Computed values

The reaction Al-O + H2S → Al-SH + H-O of one molecule with one Al-O bond in Al2O3 glass (for one representative 1.75 Å Al–O bond, attacked Al coordinated by 4 O, leaving O by 3 Al, at 123° and 132° to the breaking bond) was studied in r2SCAN on r2SCAN+rVV10 geometries (remark: barely checked against measurements; a learned potential made the glass; other bonds change too; probably about 0.2 eV too low, to judge by coupled cluster on molecules; the search is unsure in glasses with a metal; includes the molecule's move from another atom, where it may react more easily; the attacked bond doesn't fully break), where its Ea (from the molecule's lowest state next to the bond) equals 1.89 eV. Within r2SCAN+rVV10, the reaction C2H2(g) → C2H2* (addition to dangling bonds; one C atom bonds to each site) at the two atoms of one dimer (bare Ge and bare Ge) on otherwise hydrogen-terminated Si(001) 2x1 surface (slab model with a 2.36 nm² lateral cell) (remark: this method missed its lab check on barriers) is found to have an activation barrier relative to the adsorbed state of 0.22 eV, a saddle-point energy relative to the separated reactants of -0.30 eV and an Ea,rev of 1.90 eV. The etch step (*Si)(*SiH)2SiH + NH3(g) → (*SiH)2SiH(NH2) + *SiH (NH3 breaking the Si-Si back bond) on H/Si(110) at a coverage of one H on every top-layer Si atom (simulation box with 1.25 nm² in-plane area) was studied in HSE06-D3(BJ)//r2SCAN+rVV10 with a ωB97M-V cluster correction (remark: r2SCAN+rVV10 missed its lab check on barriers), where its activation barrier relative to the adsorbed reactants equals 1.30 eV, its relative TS energy (separated reactants = 0) equals 1.15 eV, its Ea,rev equals 0.99 eV and its effective activation energy Ea,eff (greatest rise from any state to any later state) equals 1.30 eV. Within rev-vdW-DF2 on r2SCAN+rVV10 geometries, the reaction Si-OH + H2O → Si-OH + H2O of one molecule with one Si-OH bond in SiO2 (amorphous, Si:OH = 6:1, model formula Si36O75H6) (at a representative 1.6 Å Si–O bond, with the attacked Si coordinated by 4 O, and the leaving O by 1 H and 1 Si at 126° to that bond) (remark: barely checked against measurements; the glass is a bond-switching model; other bonds change too; probably about 0.2 eV too low, to judge by coupled cluster on molecules; includes the molecule's move from another atom, where it may react more easily) is found to have an Ea (from the molecule's lowest state next to the bond) of 0.90 eV. Within r2SCAN+rVV10, the etch step (*CH2)(*O)2SiF + HF(g) → (*O)2SiF2 + *CH3 (HF breaking the Si-C back bond; CH2 in place of one of the site's O neighbours) on hydroxylated α-cristobalite SiO2(101) with 4.9 single silanols per nm² (periodic surface cell, 1.63 nm² in area) (remark: this method missed its lab check on barriers) is found to have an activation barrier relative to the adsorbed state of 2.33 eV, a transition-state energy vs. reactants at infinite separation of 1.61 eV and a reverse reaction barrier of 2.24 eV. The etch step (*N)3Si(NH2) + H2O(g) → (*N)2Si(NH2)(OH) + *NH (H2O breaking the Si-N back bond) on amorphous Si3N4 slab bearing 4.3 NH2 and 4.3 NH per square nanometer of surface (Si center with Si-N distances of 1.72, 1.75, 1.77 and 1.77 Å before reaction, 1.77 Å bond cleaved, 1.16 nm² simulation cell) was studied in rev-vdW-DF2//r2SCAN+rVV10 (remark: r2SCAN+rVV10 missed its lab check on barriers; a lower path may exist; its edge-sharing tetrahedra may be unusually reactive; one patch of a glass that a learned potential made; one site of one small amorphous model; the surface is metastable, as it has a lower form), where its activation barrier relative to the adsorbed reactants equals 2.27 eV, its relative TS energy (separated reactants = 0) equals 1.60 eV and its Ea,rev equals 0.77 eV. Within r2SCAN+rVV10, the reaction HfCp2Me2 → HfC11H13* + CH3* (HfCp2Me2 = bis(cyclopentadienyl)dimethylhafnium) on bare (111) face of copper (0.88 nm² of surface per supercell) (remark: this method missed its lab check on barriers; from a constrained structure, not a true saddle) is found to have an activation energy from the adsorbed state of 0.60 eV and an ETS − E(separated reactants) of -0.33 eV. The reaction W(CO)6 → W(CO)5* + CO* at a full inhibitor layer of butanethiol (bound by BuSH → C4H9S* + ½ H2; 5.6 per nm²) on clean TiN(100) surface (1.78 nm² of surface per supercell) was studied in r2SCAN+rVV10 (remark: not checked against measurements; from a constrained structure, not a true saddle; its electronic state is in doubt; the inhibitors move aside, over an unknown barrier; the reference layer relaxed to a lower form), where its activation energy from the adsorbed state equals 5.41 eV. Within rev-vdW-DF2//r2SCAN+rVV10, the reaction GeH4 → GeH3* + H* on Ge(100)-2×1:H, with a single H on every dimer atom (1.28 nm² of surface per supercell) (remark: r2SCAN+rVV10 missed its lab check on barriers) is found to have an activation energy from the adsorbed state of 1.68 eV and an ETS − E(separated reactants) of 1.49 eV. Within rev-vdW-DF2//r2SCAN+rVV10, the reaction In (adatom) + Al (top layer) → In (top layer) + Al (adatom) (an adatom's exchange into the top layer) on unpassivated clean AlN(10-10) surface (slab model with a 1.23 nm² lateral cell) (remark: not checked against measurements) is found to have an activation barrier of 2.81 eV and an Ea,rev of 0.63 eV.